Relaxed structures from a DFT study of BH3 adsorbed on Rh(211) precovered with 10.3 B per nm²

They can include metastable forms and reference structures, such as a clean host or a free molecule. Learned potentials proposed many of the starting structures, and made any amorphous part.

A slab (B12H3Rh72), relaxed in rev-vdW-DF2 with the first 36 atoms held:
87
Lattice="10.4379 0 0 -2.0876 10.227 0 0 0 25" pbc="T T F"
Rh 9.394 0.852 6
Rh 7.307 2.557 6
Rh 5.219 4.261 6
Rh 3.131 5.966 6
Rh 1.044 7.67 6
Rh -1.044 9.375 6
Rh 3.479 0 6.778
Rh 1.392 1.704 6.778
Rh -0.696 3.409 6.778
Rh 7.654 5.114 6.778
Rh 5.567 6.818 6.778
Rh 3.479 8.523 6.778
Rh 5.915 0.852 7.556
Rh 3.827 2.557 7.556
Rh 1.74 4.261 7.556
Rh -0.348 5.966 7.556
Rh 8.002 7.67 7.556
Rh 5.915 9.375 7.556
Rh 0 0 8.334
Rh 8.35 1.704 8.334
Rh 6.263 3.409 8.334
Rh 4.175 5.114 8.334
Rh 2.088 6.818 8.334
Rh 0 8.523 8.334
Rh 2.436 0.852 9.112
Rh 0.348 2.557 9.112
Rh 8.698 4.261 9.112
Rh 6.611 5.966 9.112
Rh 4.523 7.67 9.112
Rh 2.436 9.375 9.112
Rh 6.959 0 9.89
Rh 4.871 1.704 9.89
Rh 2.783 3.409 9.89
Rh 0.696 5.114 9.89
Rh -1.392 6.818 9.89
Rh 6.959 8.523 9.89
Rh 9.383 0.839 10.636
Rh 7.292 2.523 10.633
Rh 5.193 4.239 10.634
Rh 3.119 5.959 10.626
Rh 1.031 7.656 10.63
Rh -1.05 9.359 10.626
Rh 1.365 1.674 11.421
Rh 9.715 3.365 11.427
Rh 7.614 5.061 11.384
Rh 5.519 6.77 11.408
Rh 3.451 8.49 11.423
Rh 1.387 10.22 11.43
Rh 5.916 0.865 12.225
Rh 3.841 2.557 12.215
Rh 1.707 4.264 12.227
Rh 7.931 7.574 12.232
Rh -0.442 5.888 12.283
Rh 5.924 9.317 12.265
Rh 6.342 3.511 13.037
Rh 0.046 8.574 13.041
Rh 0.035 0.048 13.054
Rh 8.429 1.786 13.075
Rh 4.228 5.206 13.062
Rh 2.116 6.872 13.07
B 1.436 2.54 13.352
B 7.886 5.302 13.412
B 5.664 7.195 13.431
B 4.269 8.77 13.364
B -0.446 3.59 13.473
Rh 2.494 0.845 13.849
Rh 2.402 9.441 13.867
B -1.736 8.514 14.002
B 0.359 6.839 14.09
B 9.064 0.386 14.517
B 2.713 5.509 14.476
Rh 4.959 1.831 14.592
B 7.004 2.233 14.603
B 4.967 3.926 14.589
Rh 7.01 0.112 14.707
Rh 2.865 3.473 14.689
Rh 0.618 4.93 14.723
Rh 0.102 2.091 14.811
Rh 8.392 3.826 14.816
Rh 6.283 5.644 14.769
Rh 8.852 6.608 14.789
Rh 4.105 7.34 14.791
Rh 6.808 8.437 14.804
B 7.257 6.875 16.333
H 8.601 6.726 16.525
H 6.935 8.192 16.523
H 6.779 6.342 17.308

A slab (B12H3Rh72), relaxed in rev-vdW-DF2 with the first 36 atoms held:
87
Lattice="10.4379 0 0 -2.0876 10.227 0 0 0 25" pbc="T T F"
Rh 9.394 0.852 6
Rh 7.307 2.557 6
Rh 5.219 4.261 6
Rh 3.131 5.966 6
Rh 1.044 7.67 6
Rh -1.044 9.375 6
Rh 3.479 0 6.778
Rh 1.392 1.704 6.778
Rh -0.696 3.409 6.778
Rh 7.654 5.114 6.778
Rh 5.567 6.818 6.778
Rh 3.479 8.523 6.778
Rh 5.915 0.852 7.556
Rh 3.827 2.557 7.556
Rh 1.74 4.261 7.556
Rh -0.348 5.966 7.556
Rh 8.002 7.67 7.556
Rh 5.915 9.375 7.556
Rh 0 0 8.334
Rh 8.35 1.704 8.334
Rh 6.263 3.409 8.334
Rh 4.175 5.114 8.334
Rh 2.088 6.818 8.334
Rh 0 8.523 8.334
Rh 2.436 0.852 9.112
Rh 0.348 2.557 9.112
Rh 8.698 4.261 9.112
Rh 6.611 5.966 9.112
Rh 4.523 7.67 9.112
Rh 2.436 9.375 9.112
Rh 6.959 0 9.89
Rh 4.871 1.704 9.89
Rh 2.783 3.409 9.89
Rh 0.696 5.114 9.89
Rh -1.392 6.818 9.89
Rh 6.959 8.523 9.89
Rh 9.395 0.848 10.623
Rh 7.29 2.53 10.638
Rh 5.196 4.239 10.637
Rh 3.128 5.966 10.623
Rh 1.035 7.662 10.624
Rh -1.05 9.364 10.624
Rh 9.714 3.362 11.428
Rh 7.626 5.078 11.413
Rh 5.526 6.781 11.428
Rh 1.371 1.666 11.452
Rh 3.446 8.494 11.452
Rh 1.387 10.221 11.454
Rh 5.908 0.866 12.226
Rh 3.842 2.553 12.226
Rh 1.718 4.264 12.205
Rh -0.417 5.886 12.204
Rh 7.938 7.586 12.204
Rh 5.922 9.355 12.205
Rh 6.327 3.487 13.043
Rh 0.026 8.555 13.02
Rh 0.023 0.014 13.063
Rh 8.418 1.778 13.069
Rh 4.234 5.194 13.069
Rh 2.096 6.844 13.063
B 1.469 2.574 13.365
B 4.315 8.773 13.365
B -0.537 3.57 13.471
B 7.772 5.254 13.462
B 5.692 7.005 13.471
Rh 2.428 0.822 13.942
Rh 2.407 9.362 13.943
B 0.275 6.799 14.019
B 8.694 8.447 14.019
B 9.041 0.347 14.486
B 2.708 5.519 14.486
B 7.018 2.22 14.612
B 4.946 3.911 14.611
Rh 7.033 0.082 14.724
Rh 4.978 1.836 14.704
Rh 2.849 3.498 14.723
Rh 0.583 4.902 14.665
Rh 8.811 6.53 14.726
Rh 6.773 8.369 14.664
Rh 0.083 2.092 14.785
Rh 4.121 7.318 14.784
Rh 8.371 3.807 14.868
Rh 6.231 5.554 14.867
B 3.72 0.295 15.544
H 2.412 0.372 15.684
H 1.969 9.256 15.685
H 4.362 1.081 16.322

A slab (B12H3Rh72), relaxed in rev-vdW-DF2 with the first 36 atoms held:
87
Lattice="10.4379 0 0 -2.0876 10.227 0 0 0 25" pbc="T T F"
Rh 9.394 0.852 6
Rh 7.307 2.557 6
Rh 5.219 4.261 6
Rh 3.131 5.966 6
Rh 1.044 7.67 6
Rh -1.044 9.375 6
Rh 3.479 0 6.778
Rh 1.392 1.704 6.778
Rh -0.696 3.409 6.778
Rh 7.654 5.114 6.778
Rh 5.567 6.818 6.778
Rh 3.479 8.523 6.778
Rh 5.915 0.852 7.556
Rh 3.827 2.557 7.556
Rh 1.74 4.261 7.556
Rh -0.348 5.966 7.556
Rh 8.002 7.67 7.556
Rh 5.915 9.375 7.556
Rh 0 0 8.334
Rh 8.35 1.704 8.334
Rh 6.263 3.409 8.334
Rh 4.175 5.114 8.334
Rh 2.088 6.818 8.334
Rh 0 8.523 8.334
Rh 2.436 0.852 9.112
Rh 0.348 2.557 9.112
Rh 8.698 4.261 9.112
Rh 6.611 5.966 9.112
Rh 4.523 7.67 9.112
Rh 2.436 9.375 9.112
Rh 6.959 0 9.89
Rh 4.871 1.704 9.89
Rh 2.783 3.409 9.89
Rh 0.696 5.114 9.89
Rh -1.392 6.818 9.89
Rh 6.959 8.523 9.89
Rh 9.386 0.851 10.628
Rh 7.289 2.53 10.638
Rh 5.192 4.238 10.643
Rh 3.119 5.967 10.627
Rh 1.029 7.66 10.624
Rh -1.056 9.358 10.628
Rh 1.358 1.671 11.427
Rh 7.627 5.072 11.414
Rh 5.512 6.758 11.388
Rh 3.449 8.483 11.418
Rh 1.381 10.22 11.426
Rh 9.712 3.367 11.452
Rh 5.905 0.878 12.229
Rh 3.838 2.551 12.213
Rh 1.699 4.254 12.22
Rh -0.431 5.893 12.218
Rh 5.954 9.357 12.221
Rh 7.923 7.579 12.268
Rh 0.033 8.57 13.035
Rh 0.027 0.034 13.074
Rh 8.401 1.789 13.094
Rh 6.32 3.54 13.055
Rh 4.206 5.208 13.066
Rh 2.085 6.891 13.075
B 1.331 2.513 13.342
B 5.862 7.321 13.315
B 4.244 9.133 13.293
B -0.622 3.498 13.525
B 7.847 5.241 13.478
Rh 2.47 0.822 13.826
Rh 2.359 9.415 13.924
B 0.277 6.785 14.041
B -1.682 8.504 14.091
B 2.471 5.266 14.178
B 9.074 0.438 14.564
Rh 4.912 1.828 14.582
B 6.948 2.242 14.633
B 4.909 3.914 14.616
Rh 4.254 7.509 14.592
Rh 2.779 3.368 14.703
Rh 0.484 4.844 14.694
Rh 7.017 0.169 14.815
Rh 6.164 5.608 14.82
Rh 8.819 6.554 14.758
Rh 6.848 8.533 14.796
Rh 0.076 2.061 14.865
Rh 8.3 3.804 14.932
B 5.684 7.283 16.244
H 6.292 6.072 16.467
H 6.669 8.204 16.483
H 5.003 7.377 17.241

A slab (B12H3Rh72), relaxed in rev-vdW-DF2 with the first 36 atoms held:
87
Lattice="10.4379 0 0 -2.0876 10.227 0 0 0 25" pbc="T T F"
Rh 9.394 0.852 6
Rh 7.307 2.557 6
Rh 5.219 4.261 6
Rh 3.131 5.966 6
Rh 1.044 7.67 6
Rh -1.044 9.375 6
Rh 3.479 0 6.778
Rh 1.392 1.704 6.778
Rh -0.696 3.409 6.778
Rh 7.654 5.114 6.778
Rh 5.567 6.818 6.778
Rh 3.479 8.523 6.778
Rh 5.915 0.852 7.556
Rh 3.827 2.557 7.556
Rh 1.74 4.261 7.556
Rh -0.348 5.966 7.556
Rh 8.002 7.67 7.556
Rh 5.915 9.375 7.556
Rh 0 0 8.334
Rh 8.35 1.704 8.334
Rh 6.263 3.409 8.334
Rh 4.175 5.114 8.334
Rh 2.088 6.818 8.334
Rh 0 8.523 8.334
Rh 2.436 0.852 9.112
Rh 0.348 2.557 9.112
Rh 8.698 4.261 9.112
Rh 6.611 5.966 9.112
Rh 4.523 7.67 9.112
Rh 2.436 9.375 9.112
Rh 6.959 0 9.89
Rh 4.871 1.704 9.89
Rh 2.783 3.409 9.89
Rh 0.696 5.114 9.89
Rh -1.392 6.818 9.89
Rh 6.959 8.523 9.89
Rh 9.384 0.85 10.628
Rh 7.287 2.534 10.639
Rh 5.191 4.236 10.645
Rh 3.126 5.961 10.625
Rh 1.027 7.661 10.622
Rh -1.053 9.362 10.623
Rh 1.355 1.669 11.427
Rh 9.717 3.374 11.441
Rh 7.623 5.072 11.423
Rh 5.518 6.765 11.397
Rh 3.439 8.471 11.39
Rh 1.384 10.221 11.423
Rh 5.912 0.89 12.239
Rh 3.841 2.545 12.225
Rh 1.706 4.26 12.22
Rh -0.426 5.898 12.225
Rh 5.963 9.365 12.21
Rh 7.931 7.586 12.296
Rh 0.037 8.573 13.024
Rh 0.037 0.013 13.084
Rh 8.4 1.781 13.084
Rh 6.325 3.509 13.073
Rh 4.215 5.213 13.085
Rh 2.085 6.896 13.078
B 4.192 9.189 13.199
B 1.358 2.525 13.335
B 5.986 7.128 13.36
B -0.59 3.522 13.504
B 7.818 5.284 13.478
Rh 2.463 0.827 13.841
Rh 2.331 9.434 13.919
B 0.272 6.804 14.051
B -1.632 8.492 14.14
B 2.492 5.285 14.198
B 9.073 0.444 14.516
Rh 4.286 7.579 14.487
Rh 4.936 1.824 14.619
B 4.898 3.905 14.582
B 6.995 2.224 14.664
Rh 2.79 3.376 14.708
Rh 0.502 4.862 14.698
Rh 0.08 2.071 14.839
Rh 6.217 5.611 14.797
Rh 8.824 6.546 14.801
Rh 6.85 8.491 14.793
Rh 7.025 0.111 14.856
Rh 8.332 3.815 14.904
B 5.109 8.559 16.232
H 6.477 8.366 16.464
H 4.736 9.88 16.492
H 4.661 8.051 17.232
